Formula	Symmetry	Functional	Remark	Energy of mixing ΔE_mix (reference states: La3Cu2 and La3Ni2, both in space group I4/mmm) [meV per atom]
La-Cu-Ni compound La6Cu3Ni	Amm2	r2SCAN meta-GGA	doubtful: the cell and its end members may not have kept one structure	0.810